formula & space group & case & method & remark & result \\
\hline
reaction Rh(acac)3* → Rh(CH3C(O)CC(CH3)O)(acac)2* + H* on Al/Rh-terminated RhAl(110) & - & acac: acetylacetonate & RPBE//rev-vdW-DF2 & the barrier may be far too high, as the path may not begin at the reactant's lowest pose; the reactant is unbound in this method, so this means little & forward activation barrier from the adsorbed reactant 1.26 eV \\
β-Si3N4(0001) with 6.0 NH2 and 6.0 NH per nm² & - & band of the Si-N stretch of NH2 bonded to Hf and Si (mixed with the motion of the slab's own bonds; 5 modes per cell) at the reacting site before the step N-HfCl3* + NH3 → N-HfCl2(NH2)* + HCl (earlier: HfCl4 binds at N-H and loses Cl as HCl), 1.5 nm² cell & GGA-PBEsol & - & average interatomic distance in the bonds that stretch 1.764 Å \\
HfO$_{4}$Zr & No. 7 & Y–W defect pair (Y$_{\mathrm{Hf}}$–W$_{\mathrm{Hf}}$), polar orthorhombic phase, Hf and Zr in alternate (001) planes, charge -1, spin 1, about C1 symmetry, nucleus: W with 7 O at 2.03 to 2.29 Å, part of the defect and with the most spin & PBEsol on HSE06 geometries & transition-metal guests' couplings missed their lab check; much of the isotropic part may be the PAW potential's error; the PAW potential made test molecules' isotropic parts too large; the orbital term is left out, and may be large; the isotropic part lacks core polarization & ¹⁸³W Fermi contact coupling a$_{iso}$ -111 MHz \\
Au & No. 225 & Au-site Hf impurity at the 60° dislocation (b = 1/2⟨110⟩), 1/2⟨110⟩(111) slip system, dislocation line along ⟨110⟩, one defect every 8.7 Å along the dislocation & GGA-PBEsol & the same calculation in r2SCAN missed its lab check in other metals; only the best place tried, as it's hardly bound or is repelled & defect–dislocation interaction energy, with attraction counted as positive 0.02 eV \\
rhombohedral BaTiO3 & R3m & W on Ti's site & r2SCAN with HSE06 band edges + a polaron self-interaction correction & spin-orbit coupling matters here, and is left out; less sure for a partly filled d or f shell; the host's gap is unsure & E(+/2+) - E$_{VBM}$ 3.29 eV; E$_{CBM}$ - E(+/2+) 0.67 eV \\
gaseous Mo(allyl)(CO) & - & name: (allyl)(carbonyl)molybdenum & binary-encounter-Bethe (BEB) theory on G0W0 levels//ωB97X-D3(BJ) & not checked against measurements; a ground state's spin is unsure & electron collisional ionisation rate coefficient in a Maxwellian plasma with kT_e = 2 eV 1.9e-15 m³/s; electron collisional ionisation rate coefficient in a Maxwellian plasma with kT_e = 3 eV 9.6e-15 m³/s; electron collisional ionisation rate coefficient in a Maxwellian plasma with kT_e = 5 eV 4.2e-14 m³/s; electron collisional ionisation rate coefficient in a Maxwellian plasma with kT_e = 10 eV 1.7e-13 m³/s \\
gas-phase ligand metathesis Ta(N(CH$_{3}$)$_{2}$)5 + SiH$_{2}$Cl$_{2}$ ⟶ Ta(N(CH$_{3}$)$_{2}$)4Cl + SiH$_{2}$ClN(CH$_{3}$)$_{2}$ & - & - & ωB97M-V//ωB97X-D3(BJ) & not checked against measurements & relative enthalpy ΔH of the singlet TS in step 1 of 2 at 298 K (separated reactants as zero) 3.6 kJ/mol \\
shorted MFM stack of RuAl(110)/o-Hf$_{0.5}$Zr$_{0.5}$O$_{2}$(001) (Pca21)/RuAl(110) & - & 8 ML (cation planes), ordered, CsCl-type RuAl strained in-plane to the film, sharp interfaces, single domain, cubic-fluorite reference for P, 1/2 extra N per terminal cation at the top interface, P toward the top interface & r2SCAN+rVV10 & not checked against measurements; includes any change in the interface's reconstruction & formation energy with respect to the stoichiometric interface and N$_{2}$ at 0 K, without corrections -1.42 eV per N added \\
Mg3CdTe4 & P-43m & Ga on Mg's site, an ordered alloy & HSE & this method missed its lab check & maximum stable charge state 1 e; lowest stable charge state -1 e \\
amorphous In-Ga-Zn oxide (In:Ga:Zn = 5:1:3) & - & O atom (bonded to 3 In and 1 Zn; 3.18 Å from the defect) at an O vacancy (charge +2; the missing O was bonded to 1 In and 3 Zn; nearest metals Zn at 2.2 Å, In at 2.2 Å, Zn at 2.3 Å, Zn at 2.3 Å and In at 2.8 Å) & HSE06 on r2SCAN geometries & such values missed their lab check; a learned potential made the glass & nuclear quadrupole coupling constant C_Q of ¹⁷O -3.21 MHz \\
amorphous In-Ga-O with In:Ga = 2:1 & - & In atom (bonded to 5 O; to 6 O without the defect; 2.75 Å from the defect) at interstitial H (charge -1; as a hydroxyl; nearest metals Ga at 2.4 Å, In at 2.5 Å, In at 2.7 Å, In at 2.7 Å and In at 2.8 Å) & r²SCAN & such values missed their lab check, which had only other elements; a learned potential made the glass; metals trap two of the electrons, and in HSE06 such forms are almost never as stable as charge +1 & QCC C_Q for In-115 191 MHz; quadrupolar asymmetry 0.48 \\
rock-salt MgO & - & vacancy–B defect pair (Vac$_{\mathrm{O}}$–B$_{\mathrm{Mg}}$), charge 0, spin 1/2, about Cs symmetry, nucleus: O with 6 Mg at 2.09 to 2.18 Å, 4.55 Å from the atom with the most spin, mean of 2 alike & DD-PBE0 on HSE06 geometries & - & ¹⁷O isotropic hyperfine coupling constant -15.0 MHz; A$_{dip}$(¹⁷O) (A∥ = A$_{iso}$ + 2A_dip) -1.56 MHz; e²qQ/h for ¹⁷O -0.52 MHz; spin-up minus spin-down electron count in the atom's Voronoi cell 0.012 electrons \\
RuSi & No. 221 & fully relaxed (123)[-1-11] shear deformation & RPBE & past the first instability in r2SCAN & Cauchy shear stress at 17.5% shear strain 16.5 GPa; Cauchy shear stress at 21% shear strain 16.5 GPa; Cauchy shear stress at 24.5% shear strain 16.0 GPa \\
clean monoclinic ZrO$_{2}$(-111) slab & - & C atom (bonded to 2 O, and to O and Zr of the surface) of intact adsorbed CO2, 0.75 nm⁻² coverage & r2SCAN on r2SCAN+rVV10 geometries & less sure, as electrons probably drifted into a level that the hole pulls down & Bader charge on C in the core-hole state, including the charge of the hole 0.95 e; adsorbate Bader electron gain in the core-hole state (overstates charge transfer) 0.89 \\
amorphous HfO2 on amorphous Al2O3 & - & O atom (bonded to 4 Hf at 2.11 to 2.83 Å; 4.6 Å from the defect's centre; 5.9 Å into the amorphous HfO2 from the interface) at an O vacancy (charge +2; 5.1 Å into the amorphous HfO2 from the interface) in a stack & HSE & one small model of the interface; includes a wider rearrangement of the stack & O IAO charge (ground state) -0.81 e \\
molybdenite (MoS$_{2}$) & No. 194 & Ti–O defect pair (Ti$_{\mathrm{Mo}}$–O$_{\mathrm{S}}$), 2H polytype, at the measured lattice, charge -2, atom: O with 1 Ti at 2.02 Å and 2 Mo at 2.06 Å, part of the defect & PBEsol ΔSCF on r2SCAN geometries & such values missed their lab check & ΔE$_{B}$(O 1s) relative to O_S (q = 0) -1.25 eV \\